Calculated properties

At the PBEsol on rescaled r2SCAN geometries level, a freestanding 1.27 nm (101) film of Al3Os2 (I4/mmm) (21 atomic layers, symmetric Al termination, as-cut d12 = 0.59 Å to the subsurface Al layer, T = 300 K, I ∥ [1-1-1]) (remark: not checked against measurements; functionals differ widely on its moments) shows a ballistic conductance per unit width of 4.90 G₀/nm, a Sharvin conductance per unit area of 0.298 ×10¹⁵ S/m², a ballistic conductance per unit area relative to bulk of 0.961, an electrical conductivity normalized to the bulk value for the same constant relaxation time of 0.665 and a relative contribution of the majority spin channel to the total ballistic conductance of 47 %. At the r2SCAN with HSE06 band edges level, a Br dopant on an O site in baddeleyite-type hafnium(IV) oxide (substitutional on Wyckoff letter e (multiplicity 4), CN(Hf) = 3, CN(O) = 1, overall mean neighbour distance 2.19 Å) (remark: an unsure finite-size correction; this method missed its lab check on levels) shows a ZPL position for electron capture by a center of charge +3 of 4.66 eV, a reorganisation energy λ for electron capture by a centre of charge +3 of 2.53 eV, a mean energy of the phonons coupled to electron capture by a center of charge +3 of 52 meV, a Huang–Rhys factor S (lower bound, electron capture, q = +3) of 48.5, a classical activation energy for non-radiative electron capture by a centre of charge +3 of 0.45 eV and a full width at half maximum of the emission band at room temperature for electron capture at charge +3 of 0.98 eV.